With GGA-PBE, we obtain for MgIr2Sn in Fm-3m a density of states within about 0.2 eV of the Fermi energy of 0.465 states/eV per atom and a Fermi velocity averaged over the Fermi surface of 3.357 10⁵ m/s.
Calculations on Pd2GeSi in Pmn21, #31 (biaxially strained by -0.75% in the (001) plane) with GGA-PBE yield a density of states within about 0.2 eV of the Fermi energy of 0.265 states/eV per atom, a strain energy E_s of 1.014 meV per atom and a mean biaxial stress (tension positive) of -1.330 GPa.